Computed values

With MACE-MPA-0 (machine-learned potential), we obtain for a tantalum substitutional on tungsten (Ta_W) in NbSe2Te2W in P-6m2 (1 in every 4 substituted) (remark: doubtful: it includes the strain energy of another functional's geometry) a substitution energy E_sub of -0.4 eV. Calculations on RbMgCl3 in P63/mmc with PBE+D3(BJ) yield an average volume per atom of 27 Å³/atom.